First-principles data

Crystal & Space group & Case & Theory & Remark & Result \\
\hline
gold & #225 & freestanding (111) thin film (t = 0.71 nm), thickness: 3 atomic layers, adsorbate: N (ordered, top side only), coverage: 6.8 atoms/nm² & r²SCAN & the adsorbed layer is unstable against desorbing as molecules & adsorption height of N relative to the highest film atom 0.92 Å; smallest N adatom–Au nearest-neighbour separation 2.02 Å \\
molybdenum phosphide & #187 & freestanding (11-20) thin film (t = 1.13 nm), thickness: 7 atomic layers, adsorbate: N (ordered, top side only), coverage: 5.6 atoms/nm² & r²SCAN & magnetic here, unlike the bulk, perhaps spuriously & adsorption height of N relative to the highest film atom 0.44 Å; smallest N adatom–P nearest-neighbour separation 1.75 Å; smallest N adatom–Mo nearest-neighbour separation 1.99 Å \\